Simulation summary

short-circuited Mo(110)/wurtzite Al0.67Sc0.33N(0001)/Mo(110) capacitor, 8 cation planes thick, ordered alloy with zigzag chains of the rarer cation, bcc Mo strained to fit the film, abrupt single-domain model, with 1/3 N added for each outermost cation at its top interface, polarized toward the top interface; r2SCAN+rVV10 (remark: not checked against measurements); out-of-plane polarization in the film's middle as a share of the bulk's: 103 %
adsorbate-free Au(111), Si atom (in SiH3; bonded to 3 H, and to Au of the surface) of the adsorbed product of the step SiH4 → SiH3* + H*, at a coverage of 0.86/nm²; RPBE ΔSCF on r2SCAN+rVV10 geometries (remark: not checked against measurements; the real surface's full reconstruction is left out; the product may have lower forms); core-level Si 2p3/2 binding-energy shift (relative to Si bonded to 4 H in gaseous SiH4, after adding the adsorbate-free surface's work function): -2.82 eV
reactant complex of the gas-phase ligand exchange Pt(CH3)2(cod) + Al(CH3)2Cl → Pt(CH3)(cod)Cl + Al(CH3)3, singlet; cod: 1,5-cyclooctadiene; PW6B95-D3(BJ)//ωB97X-D3(BJ) (remark: not checked against measurements); enthalpy at 298 K relative to the separated reactants: -73.8 kJ/mol
t-phase Hf0.5Zr0.5O2 (P42/nmc) anion-doped with Se on 6.25% of the anion sublattice, 0 GPa, Hf16Zr16O60Se4 quasirandom supercell, single configuration; LDA (remark: the same calculation in r2SCAN+rVV10 missed its lab check; the tetragonal cell is distorted, and is tetragonal only on average); energy relative to the polar Pca21 phase: 41.0 meV per formula unit
the gas-phase dissociation As(NH2)(OtBu)2 → As(NH2)(OtBu) + OtBu; B2GP-PLYP-D3(BJ)//ωB97X-D3(BJ) (remark: not checked against measurements); bond dissociation energy at 0 K: 3.33 eV
HF2⁻-mediated Si–N bond breaking in the Si(NH2)2(OH)-NHSiH3 cluster model of silicon nitride in water, etchant 1 mol dm⁻³, 1 additional explicit solvent water, associative mechanism; DLPNO-CCSD(T)/CBS//B3LYP-D4 plus ωB97M-V/SMD solvation (remark: this method missed its lab check; with so few waters the separated reactants lie too high, so the etchant seems too reactive); Gibbs energy of the third intermediate relative to the separated reactants (adduct, 25 °C): 44.6 kJ/mol; Gibbs energy of the fourth transition state relative to the separated reactants (Si-N breaks, 25 °C): 48.6 kJ/mol; Gibbs energy of the product complex relative to the separated reactants (25 °C): -30.1 kJ/mol
HfZrO4 (Pc), W on Hf's site next to a vacancy of O, polar orthorhombic phase, Hf and Zr in alternate (001) planes, charge -1, spin 1/2, on the O site with 1 Hf and 2 Zr at a mean 2.11 Å, about C1 symmetry, nucleus: O with 2 Zr at 2.10 to 2.17 Å, 1 Hf at 2.18 Å and 1 W at 2.28 Å, 2.28 Å from the atom with the most spin; DD-PBE0 on HSE06 geometries (remark: this charge is never the stable one; the ground state is unsure); isotropic ¹⁷O hyperfine coupling a: -2.80 MHz; axial ¹⁷O hyperfine coupling b (A∥ = a + 2b): -3.18 MHz; quadrupole coupling eQVzz/h of ¹⁷O: -2.23 MHz; net spin on the atom (in its Voronoi cell): 0.026 electrons
wurtzite AlN co-doped with Zn (8.33% of cation sites) and Hf (8.33% of cation sites), (0001)-oriented film at -2% biaxial strain, single Al40Zn4Hf4N48 special quasirandom structure, lowest unconstrained polarization-switching path found for 48 formula units; HSE06 on r2SCAN+rVV10 geometries (remark: not checked against measurements); switching barrier: 90.0 meV per formula unit
gas-phase conversion of NiCl2 to Ni(PH2)Cl via protonolysis by PH3 with release of HCl; transition-state theory with Eckart tunneling on ωB97M-V//ωB97X-D3(BJ) (remark: this method missed its lab check on rates); log10 of the rate constant in cm³ molecule⁻¹ s⁻¹ (100 °C, high-pressure limit): -23.8; log10 of the rate constant in cm³ molecule⁻¹ s⁻¹ (200 °C, high-pressure limit): -21.3; log10 of the rate constant in cm³ molecule⁻¹ s⁻¹ (300 °C, high-pressure limit): -19.6; log10 of the rate constant in cm³ molecule⁻¹ s⁻¹ (400 °C, high-pressure limit): -18.4
InAs(110) at zero adsorbate coverage, etch step *InF + F2(g) → *InF-F + F (on 1 As), where F is shared with In (F2 splitting its F-F bond; once the site has reacted with 1 F2), 1.57 nm² surface cell; HSE06-D3(BJ)//r2SCAN+rVV10 (remark: not checked against measurements); adsorption energy before reaction (negative if bound): -0.01 eV; reaction energy (from the separated reactants to the product): -5.40 eV
bulk solid MnCl2 (R-3m), etch reaction MnCl2(s) + 2 CH3OH(g) → Mn(OCH3)2(g) + 2 HCl(g); r2SCAN+rVV10; overall reaction energy per atom removed: 4.06 eV
rhombohedral AlLaO3 (R-3c, No. 167), carbon in an interstitial position (C_{i}); G₀W₀@r2SCAN + r2SCAN relaxation energies (remark: r2SCAN misplaces the host's 4f levels; a lower state may be missing; an unsure finite-size correction; a charge may not be stable; the host's gap may be too narrow; not converged with the cell's size; not checked against measurements); transition level above valence band (+4/+3): 2.82 eV
hafnon (HfSiO4), phosphorus–vacancy defect pair (P_{Si}–V_{O}), charge +1, atom: P with 3 O at 1.60 to 1.61 Å, part of the defect; HSE06 ΔSCF on r2SCAN geometries (remark: such values missed their lab check, which had only other elements); core-level P 2p binding-energy shift (relative to P on Si's site at charge +1): -1.91 eV
substitutionally Br-doped w-CdSe (P6₃mc), Br_Se at 1.39% site fraction of the Se sublattice, 2.4×10²⁰ cm⁻³, ordered doping with neutral centers, lattice parameters constrained to undoped r2SCAN+rVV10 values, excluding spin-orbit coupling; LAK on r2SCAN geometries (remark: not checked against measurements); dopant scattering potential for electrons (rms matrix element times cell volume, between states 0.30 Å⁻¹ apart and 0.56 eV from the band edge): 140 eV Å³
wet-etch step cleaving the Ge-H bond of GeH2(SiH3)-H (SiGe cluster model) with OH⁻ and N(CH3)4⁺ in water, adduct-free direct pathway, 1 M etchant as a preformed complex, 3 added explicit waters; LC-ωPBE-D3(BJ)/SMD//B3LYP-D4 (remark: this method missed its lab check; in ωB97M-V/SMD it lies below a neighboring minimum, so is no barrier from that side); Gibbs energy of the second transition state relative to the separated reactants (H transfer, 25 °C): 107.6 kJ/mol
(101)-oriented alpha-cristobalite SiO2 with 4.9 Q3 Si-OH surface sites per nm², band of the Si-O stretch of OH bonded to Si (mixed with the bend of OH bonded to Si; motion of the slab's own bonds; the lower in wavenumber of 2 such; one mode per cell) at the reacting site after the step O-SiMe3* + BCl3 → O-BCl2* + SiMe3Cl (earlier: SiMe3(NMe2) binds at O-H and loses NMe2 as HNMe2), cell area 1.6 nm²; PBEsol (remark: such values missed their lab check in r2SCAN+rVV10; the product may have lower forms); harmonic wavenumber: 881 cm-1
gaseous Cr(CO)5(PH3), name: pentacarbonyl(phosphine)chromium; ωB97X-D3(BJ); zero-point energy: 1.952 eV
amorphous HfO2 with 6.7 OH per nm², Cl atom (in Cl3Ge; bonded to Ge; one of 3 alike) of reacted GeCl4 (split into Cl3Ge (on O) and Cl (on Hf)), coverage 0.84 per nm²; PBEsol ΔSCF on r2SCAN+rVV10 geometries (remark: its lab check passed, but had no case like this; one small patch, and a learned potential made the glass; other products may be lower); core-level Cl 2p3/2 binding energy (from the vacuum level of the adsorbate-free surface, calibrated to one measured line): 204.62 eV
tetragonal rutile SnO2, vacancy-mediated niobium diffusion on the tin sublattice, path: the lowest for long-range travel along one line, charge -3; r2SCAN (remark: not checked against measurements); lowest principal value of the saddle's elastic dipole less the ground state's orientation average (positive if it expands the crystal): -11.1 eV; middle principal value of the saddle's elastic dipole less the ground state's orientation average (positive if it expands the crystal): -6.8 eV; highest principal value of the saddle's elastic dipole less the ground state's orientation average (positive if it expands the crystal): 17.7 eV
antiferroelectric orthorhombic (Pbca) ZrO2 doped with nitrogen at 3.12% of the anion sites and compensated by vacancies at 1.56% of the oxygen sites, epitaxially constrained to the polar phase's +2% biaxially strained (111) plane, in its own most stable orientation, Zr32O61N2 cell; LDA (remark: not checked against measurements); shortest edge of the pseudocubic cell: 5.041 Å; middle edge of the pseudocubic cell: 5.095 Å; longest edge of the pseudocubic cell: 5.243 Å
Si(100)-(2×1):H,OH with one of each on every dimer and all OH along the same edge of the row, surface Si atom (bonded to O and 2 Si, and to Br of the adsorbate; 1.5 Å below the adsorbate-free surface's top heavy atom) beside reacted Br2 (split into 2 × Br (on Si)), at a coverage of 0.85/nm²; r2SCAN ΔSCF on r2SCAN+rVV10 geometries (remark: its lab check passed, but had no case like this; the surface is metastable, as it has a lower form; other products may be lower); core-level Si 2p3/2 binding energy (from the vacuum level of the adsorbate-free surface, calibrated to one measured line): 105.31 eV; core-level Si 2p3/2 binding-energy shift (relative to the substrate's own line): 1.74 eV; initial-state part of the Si 2p3/2 shift (relative to the substrate's own line): 1.17 eV; final-state (screening) part of the Si 2p3/2 shift (relative to the substrate's own line): 0.57 eV
4H-SiC (P6_3mc, No. 186), chlorine–nitrogen defect pair (Cl_{C}–N_{i}), 4H polytype, charge -1, spin 1/2, on the hexagonal site of C, about Cs symmetry, nucleus: Si with 3 C at 1.90 Å, 1 Cl at 1.94 Å and 3 Si at 2.51 Å, with the most spin; DD-PBE0 on HSE06 geometries; net spin on the atom (in its Voronoi cell): 0.264 electrons
surface reaction of adsorbed H2O with adsorbed I, giving adsorbed HI and OH, on the mixed Sc/Si-terminated (010) face of ScSi with axes ordered c < a < b; harmonic transition-state theory on optB88-vdW//rev-vdW-DF2 (remark: the same calculation in rev-vdW-DF2 missed its lab check on barriers); log10 of the forward rate constant in s⁻¹ (200 °C, per site at unit coverages): 1.7; log10 of the forward rate constant in s⁻¹ (300 °C, per site at unit coverages): 3.4; log10 of the forward rate constant in s⁻¹ (400 °C, per site at unit coverages): 4.6; log10 of the backward rate constant in s⁻¹ (300 °C, per site at unit coverages): 12.1
AlN (P63mc), ordered alloy with B on 1 of 8 Al sites, wurtzite structure, neutral Al7BN8 cell of symmetry P3m1, in shear on (10-10) along [-12-10], other stresses relaxed; r2SCAN (remark: the structure may change to another form before the highest stress); true shear stress (at 16.5% shear strain): 15.0 GPa; true shear stress (at 20% shear strain): 16.2 GPa; true shear stress (at 23.5% shear strain): 15.8 GPa
H_O (one H on an O site) in amorphous In-Ga-Sn oxide with In:Ga:Sn = 1:1:1, EF = E_CBM, μ referenced to ½O2 and ½H2; DD-PBE0 (remark: a learned potential made the glass; not checked against measurements); standard deviation over sites of the formation energy (charge +1): 0.23 eV
GeO2 on Ge(001), Ge atom (bonded to 4 Ge at 2.43 to 2.46 Å; 2.8 Å from the defect's centre; 8.0 Å into the Ge from the interface) at interstitial H (charge -1; 7.8 Å into the Ge from the interface) in a stack; PBEsol ΔSCF on HSE06 geometries (remark: atoms' shifts narrowly missed their lab check; one small model of the interface); core-level Ge 2p binding-energy shift (relative to the mean line inside the Ge without the defect): -0.33 eV; initial-state part of the Ge 2p shift (relative to the mean line inside the Ge without the defect): -0.29 eV; final-state (screening) part of the Ge 2p shift (relative to the mean line inside the Ge without the defect): -0.04 eV
surface reaction WF6(ad) → WF5(ad) + F(ad) on the Si termination of tetragonal WSi2(112) in the presence of preadsorbed Si (14.5 atoms per nm²), surface cell area 1.24 nm²; RPBE//rev-vdW-DF2 (remark: the search may have missed a lower arrangement of the layer; the saddle is mainly another motion than the bond's breaking; it binds differently on the clean surface; the clean surface's value is doubtful); energy of the transition state less that on the clean surface, both relative to the gas: 0.33 eV
Si dangling bond (backed by two Si and one O) with added H near the interface of Al-doped HfO2/SiO2 on Si(001), 0.6 Å deep in Si, interface 1, top SiO2/Si(001) interface; HISS (remark: one site in one model; shallow levels aren't counted; a lower structure may be missing); stable charge across the gap of Si: 0.00 e
TiCpCl3 adsorbed on Si-terminated C54-TiSi2(111) precovered with 8.8 Si per nm², surface cell area 1.82 nm²; RPBE//rev-vdW-DF2 (remark: the same calculation in rev-vdW-DF2 missed its lab check on clean surfaces; the search may have missed a lower arrangement of the layer; the clean surface's cell may differ in width); change in adsorption energy from the clean surface (positive if weaker): -0.07 eV
free-standing Hf0.5Zr0.5O2 slab (parent phase: tetragonal P42/nmc, orientation: (101), cation layers: 6), indexed on a 3.6 × 3.6 × 5.2 Å cell, Hf and Zr in alternate planes, 1×2 cell, bare, doped with 2 Y for Hf and 1 O vacancy per 90 Å² cell, dopants in the outermost cation layer at the face with the lower vacuum level before doping; r2SCAN+rVV10 (remark: not checked against measurements; the doped film is only metastable); solution energy (taking up bixbyite Y2O3 and giving off monoclinic HfO2): -1.029 eV per Y; change on doping in the vacuum-level step (face with the higher vacuum level before doping minus face with the lower vacuum level before doping): 0.38 eV
ferroelectric Pca2_1 ZrO2(001) film sandwiched between Ti-terminated TiN(111) electrodes under short-circuit conditions, 8 cation planes thick, rock-salt TiN strained to fit the film, abrupt single-domain model, polarization counted from cubic fluorite, with 1/2 O removed and 1/2 N added for each outermost cation at its top interface, polarized away from the top interface; HSE06 band edges on the r2SCAN+rVV10 line-up (remark: this method missed its lab check; a band edge is near the Fermi level in r2SCAN+rVV10, so carriers may spill into the film; electrons in the film probably pin an interface's barrier); electron barrier (interface that the polarization points away from): 1.37 eV; electron barrier (interface that the polarization points toward): 0.65 eV; hole barrier (interface that the polarization points away from): 4.19 eV; hole barrier (interface that the polarization points toward): 4.92 eV
paratellurite (TeO2), iridium-for-tellurium substitution (Ir_{Te}), atoms exchanged with reservoirs of the pure elements; HSE06 (remark: a hybrid suits this metal reservoir poorly; not checked against measurements); formation energy with Fermi level at valence band top (charge -2): 7.48 eV; formation energy with Fermi level at valence band top (charge -3): 10.20 eV